DFT results

calcite-type indium(III) borate was studied in an optimally tuned hybrid (PBE-based, with a spin-orbit correction), where its calculated lowest direct band gap minus fundamental band gap from the optimally tuned hybrid equals 0.49 eV.

Within an optimally tuned hybrid (PBE-based, with a spin-orbit correction), KGe5P7 [P2/m, no. 10] is found to have a calculated lowest direct band gap minus fundamental band gap from the optimally tuned hybrid of 0.12 eV.

ordered MgSe0.5S0.5 [R-3m, no. 166] was studied in an optimally tuned hybrid (PBE-based, with a spin-orbit correction), where its calculated lowest direct band gap minus fundamental band gap from the optimally tuned hybrid equals 0.95 eV.

MgZn2Te3 [I-4m2, no. 119] was studied in an optimally tuned hybrid (PBE-based, with a spin-orbit correction), where its calculated lowest direct band gap minus fundamental band gap from the optimally tuned hybrid equals 0.00 eV.

Within an optimally tuned hybrid (PBE-based, with a spin-orbit correction), Zn3GeAs2S2 [P-4m2, no. 115] is found to have a calculated lowest direct band gap minus fundamental band gap from the optimally tuned hybrid of 0.00 eV.

Within an optimally tuned hybrid (PBE-based, with a spin-orbit correction), β-zinc tetraborate is found to have a calculated lowest direct band gap minus fundamental band gap from the optimally tuned hybrid of 0.20 eV.

Within an optimally tuned hybrid (PBE-based, with a spin-orbit correction), Cs2Zn3S4 [Ibam, no. 72] is found to have a calculated lowest direct band gap minus fundamental band gap from the optimally tuned hybrid of 0.00 eV.

Within an optimally tuned hybrid (PBE-based, with a spin-orbit correction), KCuTe [P63/mmc, no. 194] is found to have a calculated lowest direct band gap minus fundamental band gap from the optimally tuned hybrid of 0.00 eV.

tetragonal beta-bismuth sesquioxide was studied in an optimally tuned hybrid (PBE-based, with a spin-orbit correction), where its calculated lowest direct band gap minus fundamental band gap from the optimally tuned hybrid equals 0.00 eV.

Within an optimally tuned hybrid (PBE-based, with a spin-orbit correction), zinc titanium nitride [P21, no. 4] is found to have a calculated lowest direct band gap minus fundamental band gap from the optimally tuned hybrid of 0.00 eV.

AsPSe3 [P21/c, no. 14] was studied in an optimally tuned hybrid (PBE-based, with a spin-orbit correction), where its calculated lowest direct band gap minus fundamental band gap from the optimally tuned hybrid equals 0.17 eV.

GeSi5 [Pbam, no. 55] was studied in an optimally tuned hybrid (PBE-based, with a spin-orbit correction), where its calculated lowest direct band gap minus fundamental band gap from the optimally tuned hybrid equals 0.04 eV.

CsPaS3 [Pm-3m, no. 221] was studied in an optimally tuned hybrid (PBE-based, with a spin-orbit correction), where its calculated lowest direct band gap minus fundamental band gap from the optimally tuned hybrid equals 0.00 eV.

Within an optimally tuned hybrid (PBE-based, with a spin-orbit correction), ZnAlSbTe [Cc] is found to have a calculated lowest direct band gap minus fundamental band gap from the optimally tuned hybrid of 0.05 eV.

BaSrAlTaO6 [P63/mmc, no. 194] was studied in an optimally tuned hybrid (PBE-based, with a spin-orbit correction), where its calculated lowest direct band gap minus fundamental band gap from the optimally tuned hybrid equals 0.00 eV.

TaO(AsO4) [P21/c] was studied in an optimally tuned hybrid (PBE-based, with a spin-orbit correction), where its calculated lowest direct band gap minus fundamental band gap from the optimally tuned hybrid equals 0.02 eV.

monoclinic GaTe [C2/m] was studied in an optimally tuned hybrid (PBE-based, with a spin-orbit correction), where its calculated lowest direct band gap minus fundamental band gap from the optimally tuned hybrid equals 0.02 eV.

Within an optimally tuned hybrid (PBE-based), MgSi4C4O [P3m1, no. 156] is found to have a calculated lowest direct band gap minus fundamental band gap from the optimally tuned hybrid of 1.08 eV, a short-range HFX fraction α_SR (tuned) of 26.2 % and a spread of the WF selected for tuning of 1.99 Å².

Within an optimally tuned hybrid (PBE-based, with a spin-orbit correction), B6AsP5 [C2] is found to have a calculated lowest direct band gap minus fundamental band gap from the optimally tuned hybrid of 0.14 eV.